Computed values

When Nb-doped HfS2 (P3̅m1), 11.1% Nb_Hf, 1.7×10²¹ cm⁻³ (periodically doped bulk layered solid, neutral dopants, cell held at the pristine r2SCAN+rVV10 size and shape, no spin-orbit interaction) is calculated with HSE06 on r²SCAN+rVV10 geometries (remark: not checked against measurements; its carriers are neither clearly free nor bound), the mean energy of the lowest minority-spin Nb d level in the conduction band (above the valence band edge) is 2.43 eV, the bottom of the lowest minority-spin Nb d level in the conduction band (above the valence band edge) is 2.35 eV, the top of the lowest minority-spin Nb d level in the conduction band (above the valence band edge) is 2.51 eV, the filling of the lowest minority-spin Nb d level in the conduction band is 0.0 % and the share on Nb of the lowest minority-spin Nb d level in the conduction band is 48 %.